Computed values

Formula & Symmetry & Functional & Net moment [μB per atom] \\
\hline
LiMn$_{8}$O$_{16}$ & P1, #1 & PBE+U & 1.00 \\